DFT results

Crystal & System & Theory & Remark & Result \\
\hline
aminated monoclinic HfO$_2$(001) with 3.8 × 10¹⁴ cm⁻² bridging NH$_2$ and 3.8 × 10¹⁴ cm⁻² bridging OH & reaction Hf(NMe2)4 → HfC8H24N4(H)* (in which the surface's O-H bond parts, with what it took from the surface in brackets; Hf(NMe2)4 = tetrakis(dimethylamido)hafnium), surface cell area 1.06 nm², p = 10 Pa & transition-state theory on r2SCAN+rVV10 & this method missed its lab check on sticking probabilities; crowded by its periodic images; the slab has a lower form; with estimated vibrations & log10 of the prefactor of the reaction from the adsorbed state in s⁻¹ (250 °C) 13.5; log10 of the rate constant of the reaction from the adsorbed state in s⁻¹ (250 °C) 11.6 \\
amorphous SiO$_2$ surface with an OH density of 4.1 nm⁻² & reaction O-H* + GaMe3 → O-GaMe2* + CH4 (GaMe3 = trimethylgallium) at a full inhibitor layer of (dimethylamino)trimethylsilane (bound by SiMe3(NMe2) + H* → SiC3H9* + C2H7N; 2.8 per nm²), less one molecule per cell,, 1.45 nm² surface unit cell & ωB97M-V//r2SCAN+rVV10 & not checked against measurements; one patch of a glass that a learned potential made; the slab has a lower form & transition-state energy (relative to the separated reactants) 0.32 eV; activation barrier (from the adsorbed state) 0.99 eV; shift of the transition-state energy by the inhibitor (inhibited less uninhibited surface, each at its best site) 0.53 eV; reaction energy (from the separated reactants to the adsorbed products) -1.75 eV; reaction energy (from the separated reactants to the separated products) -1.54 eV \\
bare Cu(100) slab & reaction C4H9S* → C4H8 + SH* at a full inhibitor layer of butanethiol (bound by BuSH → C4H9S* + ½ H2; 5.9 per nm²), 1.01 nm² surface unit cell & optB88-vdW//r2SCAN+rVV10 & r2SCAN+rVV10 missed its lab check on layers' densities and losses & activation barrier 1.58 eV; reaction energy (to the adsorbed products) 1.04 eV; reaction energy (to the separated products) 1.19 eV; desorption energy of the gaseous product 0.15 eV \\
bare Ru(0001) slab & reaction Hf(NMe2)4 → Hf(NMe2)3* + NMe2* (Hf(NMe2)4 = tetrakis(dimethylamido)hafnium) at a full inhibitor layer of 1-hexene (bound by BuCHCH2 → C6H11* + ½ H2; 4.4 per nm²), surface cell area 1.57 nm², p = 10 Pa & transition-state theory on optB88-vdW//r2SCAN+rVV10 & not checked against measurements; from a constrained structure, not a true saddle; the final products' energy is unknown; with estimated vibrations & log10 of the net rate per site in s⁻¹, ignoring competing reactions (150 °C) -48.4; log10 of the net rate per site in s⁻¹, ignoring competing reactions (250 °C) -40.4; log10 of the net rate per site in s⁻¹, ignoring competing reactions (350 °C) -35.0 \\